orthorhombic intermetallic W₅Mo [Cmmm] | r2SCAN+rVV10 | energy above competing phases 9 meV/atom | states at Fermi level 0.41 per eV per atom
orthorhombic titanium beryllium boride Ti₃BeB₅ [Amm2] | DFT-r2SCAN | energy above competing phases 29 meV/atom | states at Fermi level 0.22 per eV per atom
tetragonal Li₅Sr₂Mg₂O₂F₉ [P4mm] | DFT-r2SCAN | energy above competing phases 22 meV/atom | cohesive energy 4.85 eV/atom
rhombohedral ordered SnSe₀.₇₅S₀.₂₅ [R-3m] | r2SCAN+rVV10 | energy above competing phases 69 meV/atom
cubic intermetallic Li₃Pt₄Al [Im-3m] | DFT-r2SCAN (remark: with spin-orbit coupling) | energy above competing phases 45 meV/atom
rhombohedral Zn₂InSbO₆ [R3] | DFT-HSE06 | energy above competing phases 41 meV/atom
hexagonal mercury tungsten selenide HgWSe₂ [P-6m2] | HSE06+D3 (remark: with spin-orbit coupling) | energy above competing phases 53 meV/atom
tetragonal intermetallic Fe₈Co₃Au [P4/mmm] | DFT-r2SCAN | energy above competing phases 48 meV/atom | cohesive energy 4.66 eV/atom | states at Fermi level 0.49 per eV per atom
monoclinic bismuth niobium oxide BiNbO₄ [C2/c] | DFT-HSE06 (remark: with spin-orbit coupling) | energy above competing phases 45 meV/atom
Ti3Si2N6 [P-3m1] | DFT-r2SCAN | energy above competing phases 76 meV/atom | states at Fermi level 0.21 per eV per atom
RbCuTeS3 [P213] | r2SCAN+rVV10 | energy above competing phases 29 meV/atom
tetragonal Na₂Si₂O₅ [I4₁] | DFT-r2SCAN | energy above competing phases 38 meV/atom